Computed values

PBEsol (partly with r2SCAN force constants) + T-matrix and Boltzmann transport run on 4H-silicon carbide, Na_Si center, 4H structure, k site of the Si sublattice, defect charge -3, phonon-carrier scattering excluded, isotropic average (remark: the same calculation in r2SCAN missed its lab check on dopants that give free carriers; the defect's scattering is probably a little low; from a small supercell, whose images affect the defect strongly) finished: lattice heat conductivity for 1 × 10¹⁷ defects per cubic centimetre at 300 K = 424 W/(m·K), 300 K lattice thermal conductivity at a defect density of 1E18 cm-3 = 415 W/(m·K), κL at 300 K with 1 × 10¹⁹ defects/cm³ = 355 W/(m·K), κ_latt(300 K) at a defect concentration of 1×10²⁰ cm⁻³ = 211 W/(m·K), κph (T = 300 K, n_def = 1 × 10²¹ cm⁻³) = 90.7 W/(m·K)